Simulation summary

SevenNet-0 (machine-learned potential) gives PtAg$_{2}$In (I$\bar{4}$m2, No. 119) (remark: doubtful: it relaxed to a cell whose proportions differ from the given one's by over 8%) a min. optical phonon freq. at Γ (imag. as negative) of 73.11 cm-1.
LDA+SOC predicts that TiSnS$_{2}$Te$_{2}$ (P3m1, No. 156) has a DOS within ~0.2 eV of E$_{F}$ of 0.394 states/eV per atom.
r2SCAN meta-GGA predicts that Ga3P2As (C222) (on the lattice of In3P2As) has a calculated band-gap energy of 0.00 eV.
PET-MAD-S 1.6 (machine-learned potential) predicts that V$_{2}$W$_{3}$N$_{5}$ (P$\bar{6}$m2, No. 187) has a volume of 9.6 Å³/atom.
HSE06 hybrid DFT predicts that Mg2Zn3Al (R-3m) has a formation enthalpy of -0.07 eV atom⁻¹.
N12 gives Be$_{4}$Se$_{3}$O (P$\bar{4}$3m, No. 215) (+2% uniaxial deformation along [110], cell otherwise fixed) a static ε$_{r}$ of 8.6.
PET-OMAD-S (machine-learned potential) gives Ag2HgSiS2Te2 (Fmm2) a volume of 26.1 Å³/atom.
DFT (PBEsol) gives Ti2CoAl3 (P4/mmm) (on the lattice of Mn2CoAl3) a min. optical phonon freq. at Γ (imag. as negative) of 187.5 cm-1.